* amorphous indium gallium oxide with an atomic In:Ga ratio of 1:1, O atom (bonded to 1 In and 2 Ga; to 2 In and 2 Ga without the defect; 3.89 Å from the defect) at an O vacancy (charge +2; the missing O was bonded to 3 Ga; nearest metals Ga at 2.2 Å, Ga at 2.2 Å, Ga at 2.8 Å, Ga at 2.9 Å and Ga at 3.5 Å): HSE06 on r2SCAN geometries (remark: such values missed their lab check; a learned potential made the glass) ¹⁷O C_Q 3.93 MHz
* amorphous In-Ga oxide (In:Ga = 1:2), O atom (bonded to 1 In and 2 Ga at 1.83 to 2.09 Å) (the 2nd highest in coupling of 3 such), defect-free, quenched sample 6: r2SCAN (remark: such values missed their lab check; a learned potential made the glass) ¹⁷O C_Q 5.50 MHz, electric-field-gradient (EFG) asymmetry η 0.35
* amorphous indium gallium oxide with an atomic In:Ga ratio of 2:1, O atom (bonded to 1 In and 2 Ga; to 2 In and 2 Ga without the defect; 3.35 Å from the defect) at an O vacancy with one H 2.6 Å away (charge -1; as H on metal; the missing O was bonded to 3 In and 1 Ga; the metals nearest to the vacant site are In at 1.7 Å, Ga at 2.2 Å, In at 2.2 Å, Ga at 2.5 Å and Ga at 3.5 Å): LAK on r2SCAN geometries (remark: such values missed their lab check; a learned potential made the glass; metals trap two of the electrons, and in HSE06 such forms are almost never as stable as charge +1) ¹⁷O C_Q 4.75 MHz
* amorphous Ga2O3, O atom (bonded to 3 Ga at 1.84 to 1.98 Å), defect-free, quenched sample 6: HSE06 on r2SCAN geometries (remark: such values missed their lab check; a learned potential made the glass) ¹⁷O C_Q 6.66 MHz
* amorphous phase of In-Ga-Zn-O with 1:4:1 cation stoichiometry, O atom (bonded to 1 In, 1 Ga and 1 Zn; 2.35 Å from the defect) at an O vacancy holding one H (charge -1; as H on metal; the missing O was bonded to 1 In, 1 Ga and 1 Zn; nearest metals Ga at 1.5 Å, In at 1.8 Å, Zn at 2.3 Å, In at 3.4 Å and Ga at 3.6 Å): r2SCAN (remark: such values missed their lab check; a learned potential made the glass; metals trap two of the electrons, and in HSE06 such forms are almost never as stable as charge +1) ¹⁷O C_Q 4.91 MHz, electric-field-gradient (EFG) asymmetry η 0.54
* amorphous gallium zinc oxide with an atomic Ga:Zn ratio of 2:1, O atom (bonded to 3 Ga at 1.86 to 1.88 Å) (the 3rd highest in coupling of 3 such), quenched structure 8, no defects: HSE06 on r2SCAN geometries (remark: such values missed their lab check; a learned potential made the glass) ¹⁷O C_Q 5.45 MHz
* amorphous phase of In-Ga-Zn-O with 3:2:1 cation stoichiometry, O atom (bonded to 4 In; 3.24 Å from the defect) at interstitial H (charge +1; as a hydroxyl; nearest metals Ga at 2.4 Å, Ga at 2.6 Å, Ga at 2.6 Å, In at 2.6 Å and In at 2.9 Å): r2SCAN (remark: such values missed their lab check; a learned potential made the glass) ¹⁷O C_Q 3.68 MHz, electric-field-gradient (EFG) asymmetry η 0.58
* amorphous indium gallium oxide with an atomic In:Ga ratio of 3:1, O atom (bonded to 2 In and 1 Ga; 3.67 Å from the defect) at an O vacancy holding one H (charge -1; as H on metal; the missing O was bonded to 3 In and 1 Ga; nearest metals In at 1.9 Å, In at 2.0 Å, Ga at 2.1 Å, In at 2.7 Å and Ga at 3.7 Å): r2SCAN (remark: such values missed their lab check; a learned potential made the glass; it may ionize in a larger cell; metals trap two of the electrons, and in HSE06 such forms are almost never as stable as charge +1) ¹⁷O C_Q 3.39 MHz, electric-field-gradient (EFG) asymmetry η 0.10
* amorphous phase of In-Ga-Zn-O with 3:1:1 cation stoichiometry, O atom (bonded to 4 In; 3.91 Å from the defect) at interstitial H (charge -1; as H on metal; nearest metals In at 1.8 Å, In at 2.2 Å, In at 2.8 Å, Ga at 3.6 Å and In at 3.6 Å): r2SCAN (remark: such values missed their lab check; a learned potential made the glass; the structure isn't a minimum in HSE06; usually not the lowest form at this charge; includes a lasting rearrangement of the glass) ¹⁷O C_Q 3.24 MHz, electric-field-gradient (EFG) asymmetry η 0.14
* amorphous In-Ga-Zn oxide (In:Ga:Zn = 1:2:1), O atom (bonded to 1 In, 1 Ga and 2 Zn; 3.82 Å from the defect) at interstitial H (charge +1; as a hydroxyl; nearest metals Zn at 2.2 Å, Zn at 2.6 Å, Ga at 2.7 Å, Ga at 2.8 Å and In at 2.9 Å): LAK on r2SCAN geometries (remark: such values missed their lab check; a learned potential made the glass) ¹⁷O C_Q 1.11 MHz
* amorphous indium zinc oxide with an atomic In:Zn ratio of 5:1, O atom (bonded to 2 In and 1 Zn; to 3 In and 1 Zn without the defect; 2.15 Å from the defect) at an O vacancy (charge +2; the missing O was bonded to 2 In and 1 Zn; nearest metals Zn at 2.1 Å, In at 2.5 Å, In at 2.5 Å, Zn at 2.6 Å and In at 3.4 Å): HSE06 on r2SCAN geometries (remark: such values missed their lab check; a learned potential made the glass; the sign means little, as η is near 1) ¹⁷O C_Q -3.60 MHz
* amorphous In-Ga-Zn oxide (In:Ga:Zn = 5:1:3), O atom (bonded to 1 In and 3 Zn at 1.92 to 2.32 Å), defect-free, quenched sample 5: HSE06 on r2SCAN geometries (remark: such values missed their lab check; a learned potential made the glass) ¹⁷O C_Q -0.62 MHz